formula & system & functional & remark & result \\
\hline
Si(OH)$_{3}$-Si(SiH$_{3}$)$_{2}$GeH$_{3}$ SiGe cluster model with its Si-Si bond oxidized by HO$_{2}$⁻ in aqueous solution & 1 M etchant, +3 explicit H2O, multi-step oxidation & LC-ωPBE-D3(BJ)/SMD//B3LYP-D4 & this method missed its lab check & free energy of the pre-reaction complex with respect to the isolated reactants at 25 °C -16.1 kJ/mol; G$_{rel}$ of the 1st TS (forming Si–O bond, 25 °C, zero at separated reactants) 25.6 kJ/mol; Gibbs free energy change for forming the intermediate adduct from the separated reactants at 25 °C 1.6 kJ/mol; Gibbs free energy of TS2 (Si–O bond formation, Si–Si and O–O bond cleavage, 2 H transfers) relative to the separated reactants at 25 °C 52.3 kJ/mol; ΔG$_{PC}$ relative to isolated reactants (T = 25 °C) -514.7 kJ/mol \\
aqueous-phase B–O bond scission by H2O, assisted by NH$_{3}$, in the BF$_{2}$–OSi(OH)$_{3}$ cluster model of borosilicate glass & plus 3 explicit H2O, etchant conc. 1 M, proceeding associatively & r2SCAN-D4/SMD//B3LYP-D4 & this method missed its lab check & free energy of the pre-reaction complex with respect to the isolated reactants at 25 °C -2.5 kJ/mol; free energy of intermediate 1 (adduct) at 25 °C with respect to the separated reactants -82.2 kJ/mol; G$_{rel}$ of the 2nd TS (H transfer, 25 °C, reference: reactants at infinite separation) -28.6 kJ/mol; ΔG(IM2) relative to isolated reactants (adduct, T = 25 °C) -24.7 kJ/mol; ΔG$_{PC}$ relative to isolated reactants (T = 25 °C) -75.1 kJ/mol \\